At the DFT (r2SCAN) level, ZrTa$_{3}$Al$_{2}$ in Fmm2 (in the unit cell of ZrTa$_{3}$Ga$_{2}$) shows an average nearest-neighbor distance of 2.681 Å and a mean distance between the aluminum site and the 10 closest atoms of 2.705 Å.
According to DFT (r2SCAN), MgCu2Cd in Fm-3m (on the lattice of MgCu2In) has an average nearest-neighbor distance of 2.727 Å and a mean distance between the cadmium site and the 8 closest atoms of 2.727 Å.